Y3Ag4Al2 [C2/m] by r²SCAN -> mean distance from the Ag site to its 3 nearest neighbours 2.712 Å